Computed values

Formula & Space group & Case & Theory & Softest optical mode frequency at q = 0 (negative if unstable) [cm-1] \\
\hline
C1 Ta2 Zr1 & Cmmm & -1% biaxial strain in the (001) plane & HISS & 126.4 \\